Simulation summary

| formula | space group | functional | transverse sound velocity v_t of the polycrystalline aggregate [km/s] | Debye temperature from elastic constants [K] |
|---|---|---|---|---|
| Sc3InN4 | No. 221 | DFT (PBEsol) | 5.050 | 735.4 |